Pd2TeSeS2 in P1, P1 order with 67% unlike pairs by Hartree-Fock (remark: doubtful: it includes the strain energy of another functional's geometry) → relative energy vs. P21 ordering 63.92 meV/atom
Pb2FeSbO6 in Fm-3m by DFT-PBEsol (remark: not the ground state) → formation energy -1.30 eV per atom